Simulation summary

At the PBEsol level, GeHKO2 (Cmcm) shows a computed smallest direct gap of 2.118 eV.